Computed values

We ran r²SCAN on Hf₃TaPt₈ (space group Immm) and found that its mean distance from Ta to its 10 nearest neighbours is 2.791 Å.